Simulation summary

Q: What does WC give for MgLa2Al (Fm-3m, no. 225)?
A: The mean atomic volume is 27.9 Å3/atom.

Task: estimate the r²SCAN result for Al3GaO6 (Pc, no. 7) (-2% uniaxial deformation along [010]).
Answer: strain energy 4.548 meV/atom and uniaxial stress (tension positive) -8.613 GPa

Task: estimate the r²SCAN+SOC result for Ca4P2HI (R-3m, no. 166).
Answer: hole effective mass (harmonic mean over directions) 1.057 m0

Q: What does r²SCAN give for ZnCN2 (R-3m)?
A: The lattice thermal conductivity at room temperature, averaged over x, y and z is 5.256 W/m·K and the direction-averaged lattice contribution to the thermal conductivity at room temperature with every element isotopically pure is 5.290 W/m·K.

Q: What does r²SCAN give for Y2LuAlO6 (R-3, no. 148) (biaxial ε∥ = -2%, (10-10) plane)?
A: The lowest ω_opt(Γ) (< 0 if imaginary) is 135.0 cm⁻¹, the mean electronic dielectric constant ε∞ is 4.037 and the long-wavelength refractive index n∞ averaged over polarisation directions is 2.009.

Q: What does PBEsol give for AgCuHfSe3 (Cmcm, no. 63) (keeping the InCuHfSe3 lattice) (remark: doubtful: the gap is so narrow that the bands may be crossed or inverted)?
A: The computed minimum vertical band gap is 0.037 eV.

Task: estimate the r²SCAN+D3(BJ)-ATM+SOC result for Ag2CdSiS4 (I-42m, no. 121).
Answer: mean atomic volume 22.0 Å3/atom

Task: estimate the HSE06+D3(BJ) result for PtPdSe4 (C2/m) (-0.75% biaxial strain in the (100) plane).
Answer: density of states within about 0.2 eV of the Fermi energy 0.216 states/eV per atom, strain energy 1.358 meV/atom and direction-averaged in-plane stress σip (positive for tension) -1.576 GPa